formula	space group	system	functional	remark	substitution energy [eV]
orthorhombic In3La2MgZn4	#21	Pb substitutional on In (Pb(In)) (4-fold site), site fraction 1/9	DFT (PBEsol)	-	0.19
KICl2	P63/mmc	Rb substituting for K, 1 in 8	DFT-LDA	doubtful: it includes the strain energy of another functional's geometry	-0.02
monoclinic ordered Mg0.625Zn0.375O	#10	Ag substitutional on Mg (Ag(Mg)) (site 3 of 3), site fraction 1/10	PET-OMat-S+D3(BJ) (machine-learned potential)	-	6.54
rhombohedral Hf2N2Zr	#160	C substitutional on N (C(N)) (site 1 of 2), site fraction 1/14	HSE06 hybrid DFT	-	1.32